- low-density a-InGaZnO4 (ρ = 5.53 g/cm³), In atom (bonded to 4 O; to 5 O without the defect; 2.98 Å from the defect) at an O vacancy (charge +2; the missing O was bonded to 3 In; nearest metals In at 2.3 Å, In at 2.4 Å, In at 3.0 Å, Ga at 3.5 Å and In at 3.6 Å): HSE06 on r²SCAN geometries (remark: such values missed their lab check, which had only other elements; a learned potential made the glass; includes a lasting rearrangement of the glass) ¹¹⁵In quadrupole coupling C_Q (eQV_zz/h) -433 MHz